Calculations on PbSiP2 in P3m1 (at a pressure of 2 GPa) with optB88-vdW yield a cell volume per atom of 25.4 Å³/atom.